When VMgN2 (R-3m) is calculated with PBEsol, the volume is 9.0 Å3/atom.

We ran PBEsol on TiW2HfO8 (Imm2) and found that its volume is 11.3 Å3/atom.